Q: What does rev-vdW-DF2 give for Zn substituting for Cu in BaYCuTe3 (Cmcm) (25% Zn)?
A: The calculated widest gap near the Fermi level is 0.505 eV and the calculated gap between filled and empty levels is 0.000 eV.

Q: What does DFT-r2SCAN give for bismuth substituting for tin (12-fold site) in Sn$_2$Pt$_5$ (P4/mmm, No. 123) (25% Bi)?
A: The density of states within about 0.4 eV of the Fermi level is 0.349 states/eV per atom.

Task: estimate the DFT-r2SCAN result for the neutral platinum vacancy in Al$_6$PtSr (P4/mmm, No. 123) (32-atom cell, from the pure elements).
Answer: defect formation energy 4.42 eV

Q: What does BEEF-vdW give for neutral tungsten on the niobium site in W$_2$NbTaC$_3$ (R3m, No. 160) (28-atom cell)?
A: The density of states within about 0.4 eV of the Fermi level is 0.464 states/eV per atom.

Task: estimate the DFT-r2SCAN result for Pd$_3$NiCo$_4$Fe$_2$ (P1, No. 1).
Answer: net moment 1.49 μB/atom

Q: What does DFT-PBEsol give for a (100)-oriented AcOCl surface (P4/nmm, No. 129) (6.3 Å film)?
A: The ionization energy is 4.90 eV.

Task: estimate the SCAN+rVV10 result for a (110)-oriented GaZr$_2$Y surface (Cmcm, No. 63) (12.5 Å film).
Answer: density of states within about 0.2 eV of the Fermi level 1.067 states/eV per atom

Task: estimate the DFT-HSE06 result for perovskite InLaO$_3$.
Answer: calculated widest gap near the Fermi level 4.338 eV and calculated gap between filled and empty levels 4.338 eV

Task: estimate the DFT-HSE06 result for TiYLaO$_5$ (P1, No. 1).
Answer: calculated widest gap near the Fermi level 4.726 eV and calculated gap between filled and empty levels 4.726 eV

Q: What does SCAN+rVV10 give for Sn5Ge3Te4 (Cm)?
A: The density of states within about 0.4 eV of the Fermi level is 0.193 states/eV per atom.

Task: estimate the SevenNet-l3i5 (machine-learned potential) result for ordered Nb$_3$Se$_{0.75}$S$_{0.25}$ (Fm$\bar{3}$, No. 202).
Answer: volume 16.9 Å³/atom

Q: What does vdW-DF-cx give for the neutral indium vacancy (10-fold site) in In$_7$Pd$_2$Ca (I4/mmm, No. 139) (30-atom cell, from the pure elements) (remark: doubtful: it includes the strain energy of another functional's geometry)?
A: The defect formation energy is 2.07 eV.